First-principles data

formula & space group & case & theory & result & measured \\
\hline
AlB3N4 & Pmm2 & - & PBE+D3(BJ) & lattice constant a 2.638 Å; lattice constant b 6.663 Å; lattice constant c 4.706 Å; density 2.317 g/cm³; mean distance to the nearest neighbour 1.499 Å; shortest distance from B to its first shell of neighbours 1.366 Å & - \\
GeSSe & C2 & - & DFT (LDA) & lattice constant a 7.723 Å; lattice constant b 9.476 Å; lattice constant c 5.389 Å; density 4.311 g/cm³; mean distance to the nearest neighbour 2.272 Å & GeSSe (α): density = 4 g/cm³ \\
ordered CdSn$_{0.5}$Ge$_{0.5}$O$_3$ & R3 & - & DFT-PBE & lattice constant a 5.483 Å; lattice constant c 13.68 Å; density 7.163 g/cm³; mean distance to the nearest neighbour 2.014 Å; shortest distance from Ge to its first shell of neighbours 1.925 Å; longest distance from Ge to its first shell of neighbours 1.969 Å & - \\
Li6CoPb2 & P-62m & - & DFT-PBEsol & lattice constant a 7.975 Å; lattice constant c 2.938 Å; density 5.284 g/cm³; mean distance to the nearest neighbour 2.736 Å & - \\
ordered Ta$_{0.375}$Nb$_{0.625}$N & P3m1 & - & DFT-r2SCAN & lattice constant a 2.948 Å; lattice constant c 23.05 Å; density 10.71 g/cm³; mean distance to the nearest neighbour 2.227 Å; shortest distance from Ta to its first shell of neighbours 2.222 Å; longest distance from Ta to its first shell of neighbours 2.233 Å & - \\
AgCuNi$_4$Sn$_2$ & R-3m & - & DFT-PBE & lattice constant a 4.302 Å; lattice constant c 21.20 Å; density 9.433 g/cm³; mean distance to the nearest neighbour 2.573 Å & - \\
Ti3MoCN3 & Amm2 & -3% biaxial strain in the (001) plane & DFT-PBEsol & lattice constant a 2.905 Å; lattice constant b 5.818 Å; lattice constant c 8.678 Å; density 6.648 g/cm³; mean distance to the nearest neighbour 2.039 Å; shortest distance from Mo to its first shell of neighbours 2.076 Å & - \\
AgLiSn$_2$ & P-3m1 & under an applied pressure of 2 GPa & DFT-PBE & lattice constant a 4.376 Å; lattice constant c 5.308 Å; density 6.646 g/cm³; mean distance to the nearest neighbour 2.736 Å; shortest distance from Ag to its first shell of neighbours 2.654 Å; longest distance from Ag to its first shell of neighbours 2.819 Å & - \\